Simulation summary

The reaction C4H9S* + H2O → BuSH + OH* at a full inhibitor layer of butanethiol (bound by BuSH + OH* → C4H9S* + H2O; 3.0 per nm²) on hydroxylated monoclinic ZrO2(-111), with 4.5 bridging OH per nm² (1.33 nm² cell, gas at 10 Pa) was studied in transition-state theory on rev-vdW-DF2//r²SCAN+rVV10 (remark: r2SCAN+rVV10 missed its lab check on layers' densities and losses; the loss may only thin the layer), where its log₁₀ of the net reaction rate per surface site (s⁻¹) at 150 °C, side reactions ignored equals 1.0, its log₁₀ of the net reaction rate per surface site (s⁻¹) at 250 °C, side reactions ignored equals 2.0, its log₁₀ of the net reaction rate per surface site (s⁻¹) at 350 °C, side reactions ignored equals 2.4 and its log₁₀ of the net reaction rate per surface site (s⁻¹) at 450 °C, side reactions ignored equals 2.4.
a C6H8 (1,3-cyclohexadiene) adlayer on Ru(101̄5) (1.69 nm² cell, chd: 1,3-cyclohexadiene) was studied in r²SCAN+rVV10//rev-vdW-DF2 (remark: not checked against measurements), where its E_ads per adsorbate at 0.6 nm⁻² (average, negative = bound) equals -3.44 eV, its E_ads per adsorbate at 1.2 nm⁻² (average, negative = bound) equals -3.34 eV, its E_ads per adsorbate at 1.8 nm⁻² (average, negative = bound) equals -3.22 eV, its E_ads per adsorbate at 2.4 nm⁻² (average, negative = bound) equals -3.07 eV and its E_ads per adsorbate at 3.0 nm⁻² (average, negative = bound) equals -2.57 eV.
Cl in place of O in the a-SiO₂ stack between TaN(001) electrodes, with an added 4.0 O/nm² (2.5 Å from the electrode's outer plane at interface 1, at a site bonded to 1 Si + 1 Ta, 8.0×10¹³ per cm²) was studied in DFT (PBEsol) (remark: one site in one model; only its sign was checked against measurements), where its electron injection barrier shift (positive = EWF increase) equals -0.38 eV.
an unsupported 6-cation-layer (100) slab cleaved from ferroelectric o-Hf₀.₅Zr₀.₅O₂ (Pca21) (polar axis c, Hf and Zr in alternate planes, with 1 × (O replaced by NH) on each face per 26 Å² cell) was studied in r²SCAN on r²SCAN+rVV10 geometries (remark: not checked against measurements), where its surface energy σ (mean of both faces, relative to the crystal and free NH3 and H2O at 0 K) equals 2.29 J m⁻², its E_form referenced to monoclinic P21/c bulk and free molecular NH₃ and H₂O at 0 K equals 661.6 meV per cation, its bulk energy of the parent phase with respect to monoclinic P21/c bulk equals 54.6 meV per cation and its reaction energy ΔE per replacement of O with NH on the pristine film, consuming NH₃ and releasing H₂O (negative if favourable) equals 1.092 eV.
Within rev-vdW-DF2//r²SCAN+rVV10, RuCp2 adsorbed on hydroxylated wurtzite ZnO(10-10), with 3.0 terminal OH, 3.0 bridging OH and 3.0 H2O per nm² (coverage 0.75 per nm², intact) (remark: not checked against measurements) is found to have an adsorption energy E_ads (negative = exothermic) of -0.55 eV.
Be on Al's site in zinc-blende AlP [F-43m] (charge -1, no free-carrier scattering, 1e20 defects/cm³) was studied in HSE06 (partly with r²SCAN force constants) + T-matrix and Boltzmann transport (remark: the same calculation in r2SCAN missed its lab check on dopants that give free carriers; the defect's scattering is probably a little low), where its mean phonon-defect scattering rate τ⁻¹ at a frequency of 1 THz equals 0.018 ns⁻¹, its mean phonon-defect scattering rate τ⁻¹ at a frequency of 1.5 THz equals 0.10 ns⁻¹, its mean phonon-defect scattering rate τ⁻¹ at a frequency of 2 THz equals 0.38 ns⁻¹, its mean phonon-defect scattering rate τ⁻¹ at a frequency of 3 THz equals 2.9 ns⁻¹, its mean phonon-defect scattering rate τ⁻¹ at a frequency of 4 THz equals 16 ns⁻¹ and its mean phonon-defect scattering rate τ⁻¹ at a frequency of 6 THz equals 61 ns⁻¹.
Bis(ethylbenzene)molybdenum adsorbed on a full inhibitor layer of 3-hexyne (bound by hexyne → C6H9* + ½ H2; 2.8 per nm²) on TiN(100) (clean surface) (1.78 nm² cell, gas at 10 Pa) was studied in transition-state theory on rev-vdW-DF2//r²SCAN+rVV10 (remark: not checked against measurements; a structure isn't fully relaxed; its electronic state is in doubt; with estimated vibrations), where its lg θeq for molecular adsorption at 250 °C, with no reactions considered equals -8.5.
Within rev-vdW-DF2, the loss of one O atom from adsorbed MoO₂Br₂ to the Mo(110) surface, leaving MoOBr₂* and O* (remark: it probably has a faster way to split; further bonds break past the saddle) is found to have a r(Mo···O) of the scissile bond in the transition structure of 2.71 angstrom, an imaginary frequency of the transition state (magnitude, rigid slab) of 41 cm-1, a net Bader charge of the adsorbate at the transition state of -2.51 e and a zero-point energy correction to the forward activation energy of -0.02 eV.
a two-atom system of uncharged He and Ag in free space (lowest electronic state found, the interaction energy over the bare nuclei's repulsion) was studied in scalar-relativistic r²SCAN (remark: not checked against measurements), where its screening function φ(0.07 Å) equals 0.568, its screening function φ(0.1 Å) equals 0.471, its screening function φ(0.125 Å) equals 0.406, its screening function φ(0.15 Å) equals 0.353, its screening function φ(0.2 Å) equals 0.278 and its screening function φ(0.25 Å) equals 0.226.
Al/Sc-terminated Al₃Sc(111) with one Sc atom 0.2 Å below the surface replaced by Nb was studied in RPBE on rescaled rev-vdW-DF2 geometries (remark: the same calculation in rev-vdW-DF2 missed its lab check on pure metals; run without spin, though it may be magnetic), where its ΔE_sub (Nb from Nb(s), Sc to Sc(s)) equals 0.17 eV and its energy of the impurity at this site relative to the same kind of site 4.9 Å deep (negative means more stable here) equals -0.30 eV.
Hᵢ-Hᵢ in zinc-blende boron arsenide (in its lowest form at each charge) was studied in DD-r²SCAN (remark: not checked against measurements), where its Ω_rel at q = 0 equals 11.6 Å³, its strain derivative of the formation energy in charge state 0 under tensile biaxial strain in the (001) plane equals -162 meV/%, its strain derivative of the defect formation energy for uniaxial stress along [110] (tensile strain positive), charge state 0, minimum over defect orientations equals -115 meV/% and its strain sensitivity of the defect formation energy under [110] uniaxial tensile stress, signed maximum over orientations (q = 0) equals -44 meV/%.
Within r²SCAN-D4//ωB97X-D3(BJ), the polar dissociation of an isolated TiF₂Cl₂ molecule to TiF₂Cl⁺ and Cl⁻ by electron impact (remark: not checked against measurements) is found to have a reaction threshold energy from thermochemistry at 0 K of 9.64 eV.
Within r2SCAN meta-GGA, a Zn atom (bonded to 4 O; 2.63 Å from the defect) at interstitial H (charge -1; as H on metal; nearest metals Zn at 1.6 Å, Zn at 1.9 Å, Zn at 2.6 Å, Zn at 2.8 Å and Zn at 2.9 Å) in amorphous indium gallium zinc oxide with an atomic ratio of In:Ga:Zn = 1:1:4 (remark: such values missed their lab check; a learned potential made the glass; usually not the lowest form at this charge; includes a lasting rearrangement of the glass; the sign means little, as η is near 1) is found to have a ⁶⁷Zn C_Q of 19.6 MHz and a quadrupole asymmetry parameter η of 0.93.
Mg/Si co-substituted wurtzite AlN with cation-site fractions of 8.33% Mg and 8.33% Si (stress-free, one quasi-random Al40Mg4Si4N48 cell) was studied in DFT-LDA, where its √(C33^D/ρ) equals 10.73 km s⁻¹.
Within DD-PBE0, an interstitial O₂ molecule in a-InGaZnO of composition In:Ga:Zn = 3:2:1 (at a site beside a void where it rests at charge 0 as a triplet O2 molecule, with O bonded to no metal, and O bonded to In at 2.39 Å) (remark: a learned potential made the glass; not checked against measurements, and a related check on crystals missed; one site in one model) is found to have an effective electron correlation energy (U) of 0.28 eV.
Within r2SCAN meta-GGA, the metal with the most spin at an O vacancy (charge +1) in amorphous InGaZnO4 of low density (5.53 g/cm³) (remark: not checked against measurements; a learned potential made the glass; this method's Ga and In couplings were 30 to 70% too small in two measured radicals; the isotropic part lacks core polarization; such forms are almost never the stable ones; some sites may ionize in a larger cell) is found to have an isotropic ¹¹⁵In hyperfine coupling (mean over 13 sites where that is In) of 2935 MHz, a Fermi-contact term of the ¹¹⁵In hyperfine interaction (lowest value among 13 sites where that atom is In) of 1515 MHz, a maximum isotropic ¹¹⁵In hyperfine coupling constant among 13 sites where that atom is In of 5183 MHz, a scatter (1σ) of the isotropic ¹¹⁵In hyperfine coupling (over 13 sites where that is In) of 1346 MHz, an isotropic ¹¹⁵In hyperfine coupling (mean over the 8 sites where it's bonded to 4 O) of 3070 MHz and an isotropic ¹¹⁵In hyperfine coupling (mean over the 4 sites where it's bonded to 5 O) of 2107 MHz.